## keatite (silica), point defect S_O (site 1 of 3), 1-in-24 replacement
MS-PBEl results
remark: doubtful: it includes the strain energy of another functional's geometry
substitutional energy: 3.71 eV